DFT results

crystal  space group  method  result
La2CoNi2  #64  DFT-PBE  net magnetic moment μ 0.0 μB/atom
CuNi4AlSe8  F-43m  DFT-PBEsol  atomic volume 18 A^3/atom
LaTaO4  #115  DFT-PBE  theoretical lowest direct band-gap energy E_dir 2.672 eV
MoReTe4  #12  rev-vdW-DF2  minimum first-shell coordination distance d_min of Re 2.661 Å; maximum first-shell bond length around rhenium 3.018 Å